Calculated properties

Crystal & Symmetry & System & Theory & Remark & Result \\
\hline
KSbO2 & R-3m & - & HSE06@PBE & - & computed E_gap 1.06 eV \\
PtNiCu2 & Pmm2 & - & DFT-r2SCAN & doubtful & spin polarization near the Fermi level -49.99 % \\
AsIn7P6 & No. 160 & - & PET-OMat-S (machine-learned potential) & - & frequency of the lowest Γ-point optical mode (negative values denote imaginary frequencies) 28.52 1/cm \\
ordered RuGe0.5Si0.5 & No. 4 & at 3 gigapascals & DFT-PBEsol & - & lattice constant a 4.734 Å; unit-cell parameter b 4.741 Å; cell parameter along the c axis 4.748 Å; ρ 9.438 g/cm3; average nearest-neighbor distance ⟨dNN⟩ 2.407 Å; shortest Si–X distance (X in the first shell) 2.389 Å \\